LAK on r²SCAN geometries gives an O atom (bonded to 3 Ga; 3.51 Å from the defect) at interstitial H (charge +1; as a hydroxyl; nearest metals Zn at 2.3 Å, Ga at 2.5 Å, Zn at 2.6 Å, Ga at 2.7 Å and Zn at 3.4 Å) in am-InGaZnO₄ (remark: such values missed their lab check; a learned potential made the glass) a ¹⁷O NMR quadrupolar coupling parameter C_Q of 3.73 MHz.